With hybrid DFT (HSE06), we obtain for AgPdSc$_4$ (Cmmm, no. 65) a heat of formation of -0.39 eV per atom.
With DFT-PBEsol, we obtain for Ga$_4$Cu$_3$Ti (P4/mmm, no. 123) a heat of formation of -0.18 eV per atom.
Calculations on Mo$_4$VNb$_3$ (P4/mmm, no. 123) with hybrid DFT (HSE06) yield a heat of formation of -0.12 eV per atom.
With DFT (r2SCAN), we obtain for Cu$_2$CoCaO$_4$ (P4/mmm, no. 123) (remark: doubtful) a heat of formation of -1.37 eV per atom.
With DFT-PBEsol, we obtain for YNaSeTe (R3m, no. 160) a heat of formation of -1.50 eV per atom.
Calculations on CaSrBa$_2$S$_4$ (P2/m, no. 10) with MACE-MPA-0 (machine-learned potential) yield a heat of formation of -2.08 eV per atom.
With RPA@PBEsol, we obtain for FeTa$_3$ (P4/mmm, no. 123) (remark: doubtful: it includes the strain energy of another functional's geometry) a heat of formation of -0.07 eV per atom.
Calculations on PbGeO$_4$ (Pnc2, no. 30) with DFT (r2SCAN) yield a heat of formation of -1.30 eV per atom.
Calculations on HfAg$_2$BaSe$_3$S (P1, no. 1) with BEEF-vdW yield a heat of formation of -1.09 eV per atom.
Calculations on InK$_5$O$_2$S (P4/mmm, no. 123) with SevenNet-l3i5 (machine-learned potential) yield a heat of formation of -1.04 eV per atom.
Calculations on CsMgAuS2 (Cmme) with DFT-PBEsol yield a heat of formation of -1.06 eV per atom.
Experiment gives AlLiSiO4 (eucryptite) a formation enthalpy of -2123.3 kJ/mol (298.15 K). Calculations on AlLiSiO$_4$ (I$\bar{4}$, no. 82) with vdW-DF-cx yield a heat of formation of -2.80 eV per atom.
Calculations on BiSb$_3$S$_6$ (Cm, no. 8) with SCAN+rVV10 yield a heat of formation of -0.30 eV per atom.
With LDA+SOC, we obtain for Na$_3$SbS$_4$ (P$\bar{4}$3m, no. 215) (remark: doubtful: it includes the strain energy of another functional's geometry) a heat of formation of -0.75 eV per atom.
With rev-vdW-DF2, we obtain for Pt$_4$PdLa (Cmmm, no. 65) (remark: doubtful: it includes the strain energy of another functional's geometry) a heat of formation of -0.71 eV per atom.
With PET-MAD-S 1.6 (machine-learned potential), we obtain for ZnMg$_3$S$_2$Te$_2$ (Pmm2, no. 25) a heat of formation of -1.18 eV per atom.
Calculations on Ga$_2$BAlN$_3$P (Pm, no. 6) with LAK (remark: doubtful: it includes the strain energy of another functional's geometry) yield a heat of formation of -0.73 eV per atom.
Calculations on Mg2AuInSe4 (Cm) with DFT-PBEsol yield a heat of formation of -0.71 eV per atom.
With optB88-vdW, we obtain for ordered In0.6Ga0.2Al0.2Sb (Imm2) (remark: doubtful: it includes the strain energy of another functional's geometry) a heat of formation of -0.11 eV per atom.
With TM, we obtain for Y$_2$Si (I4/mcm, no. 140) (remark: doubtful: it includes the strain energy of another functional's geometry) a heat of formation of -0.60 eV per atom.
Calculations on Li$_3$CsBr$_4$ (Pm$\bar{3}$m, no. 221) with DFT (r2SCAN) (remark: doubtful: it includes the strain energy of another functional's geometry) yield a heat of formation of -1.59 eV per atom.
Calculations on Bi$_2$In$_2$S$_5$ (P$\bar{3}$m1, no. 164) with r2SCAN+D3(BJ) yield a heat of formation of -0.54 eV per atom.
Calculations on W$_3$TiSi$_8$ (Pmmm, no. 47) with DFT-PBEsol yield a heat of formation of -0.48 eV per atom.
Calculations on NiBa (P6$_3$/mmc, no. 194) with DFT-PBEsol yield a heat of formation of 0.03 eV per atom.
With OFR2, we obtain for AlAu$_5$Cd (P4/mmm, no. 123) a heat of formation of -0.22 eV per atom.
Calculations on Lu$_3$AsS$_2$ (P$\bar{3}$m1, no. 164) with DFT-PBEsol yield a heat of formation of -1.81 eV per atom.
With N12, we obtain for Cs2NaLuI6 (Fm-3m) a heat of formation of -1.37 eV per atom.
Calculations on ZnCdSSe (P$\bar{6}$m2, no. 187) with rev-vdW-DF2 yield a heat of formation of -0.51 eV per atom.
Calculations on PdV$_2$AsS$_4$ (P$\bar{3}$m1, no. 164) with r2SCAN+SOC yield a heat of formation of -0.75 eV per atom.
Experimentally, Ag3PO4 (P-43n) has a formation enthalpy of -1.2804 eV/atom. Calculations on Ag$_3$PO$_4$ (P$\bar{3}$m1, no. 164) with rVV10 yield a heat of formation of -1.15 eV per atom.
With DFT (LDA), we obtain for Ge$_4$S$_5$Te$_3$ (P3m1, no. 156) a heat of formation of -0.17 eV per atom.
Calculations on Zn$_2$MgBeS$_4$ (P$\bar{4}$2m, no. 111) with BEEF-vdW yield a heat of formation of -1.06 eV per atom.